Calculated properties

Formula & Space group & Theory & Minimum vertical band gap from one-shot GW with spin-orbit coupling [eV] & Calculated Eg,dir − Eg (G0W0+SOC) [eV] \\
\hline
BiRb₂H & Pnma, orthorhombic & G0W0@r²SCAN (with r²SCAN's spin-orbit coupling added) & 1.72 & 0.00 \\
MgLaAsI₂ & P2/m, monoclinic & G0W0@r²SCAN (with r²SCAN's spin-orbit coupling added) & 1.80 & 0.00 \\
BaPbF6 & Cmme & G0W0@r²SCAN (with r²SCAN's spin-orbit coupling added) & 6.24 & 0.00 \\
TeSeO₄ & Ima2, orthorhombic & G0W0@r²SCAN (with r²SCAN's spin-orbit coupling added) & 4.75 & 0.13 \\